Computed values

| compound | space group | system | functional | formation energy from the elements [eV per atom] |
|---|---|---|---|---|
| SrCa2O3 | P-3m1 | - | r²SCAN | -3.11 |
| Tc4Os3Al | C2/m | NSP calculation | r²SCAN | -0.11 |
| FePtSi2 | Pmn21 | - | r²SCAN | -0.44 |
| MnPd4AlB2 | P-3m1 | - | r²SCAN | -0.19 |